formula, space group, case, theory, remark, result
wurtzite beryllium oxide, P63mc, "oxygen vacancy, net spin 0 μB at charge 0 and 1 μB at charge -1", DD-r2SCAN, one charge is never the lowest (negative U), charge-state transition level (0/−) referenced to the VBM 9.83 eV; charge-state transition level (0/−) under the CBM 1.88 eV
gaseous GaCpMe, -, name: (cyclopentadienyl)(methyl)gallium, binary-encounter-Bethe (BEB) theory on G0W0 levels//ωB97X-D3(BJ), this method missed its lab check, maximum total electron-impact ionization cross section 19.3 Å²
inward diffusion of F at the Si/Ti-terminated TiSi(210) surface, -, "axes b < c < a, the most weakly bound atom of an adsorbed layer of 10.3 F atoms/nm² (10 per cell), with the others left on the surface, from its most stable site on the surface to that up to 2.15 Å deep", r2SCAN+rVV10 on rescaled rev-vdW-DF2 geometries, "not checked against measurements; metastable, as a structure with a displaced host atom lies lower", overall electronic energy barrier (w/o ZPVE) 2.52 eV
a Ga vacancy near the interface of Al2SiO5 on GaN(0001), -, "1.5 Å into the GaN from interface 2, the N face, (000-1), of GaN against Al2SiO5, at a site bonded to 4 N", TASK, one site in one model; the same calculation in HSE06 missed its lab check, "effective correlation energy U (negative for negative-U behavior), charge state -1 0.64 eV"